According to MACE-MPA-0 (machine-learned potential), Ge2SnSiO8 (Immm) (-1.6% biaxial strain in the (010) plane) has an energy difference ΔE with respect to the unstrained lattice of 9.650 meV/atom and a mean biaxial stress (tension positive) of -9.977 GPa.

At the PBE level, a 2D sheet of SSeTi (using the MoSSe cell parameters) shows an average DOS within approximately ±0.2 eV of the Fermi level of 0.398 states/eV per atom.

According to PBE, AlCoNi (F-43m) (under biaxial strain of -2.25% in the (001) plane) has an average DOS within approximately ±0.2 eV of the Fermi level of 1.534 states/eV per atom, a Fermi-surface average of vF of 1.773 10⁵ m/s, a spin polarization around the Fermi energy of -67.00 %, a maximum site-projected spin moment of 0.877 Bohr magnetons, an energy difference ΔE with respect to the unstrained lattice of 5.484 meV/atom and a mean biaxial stress (tension positive) of -2.547 GPa.

According to PBE, NiS2Se2Ti2 (Cm) (-3% uniaxial strain parallel to [100]) has a calculated band gap Eg of 0.00 eV.